First-principles data

With ωB97X-D3(BJ), we obtain for TaF<sub>5</sub> + AlI<sub>3</sub> → TaF<sub>4</sub>I + AlFI<sub>2</sub> (gas-phase ligand exchange) an internuclear separation of the reacting Ta–F bond in the first reactant of 1.85 Å, a Ta–F Mayer bond order in the first reactant (reacting bond) of 1.07, a first reactant's Hirshfeld charge on tantalum of 1.04 e, an Al–I bond length (reacting bond, second reactant) of 2.43 Å, a Mayer bond index for the Al-I bond that reacts in the second reactant of 1.29 and a Hirshfeld (stockholder) charge of aluminum in the second reactant of 0.35 e.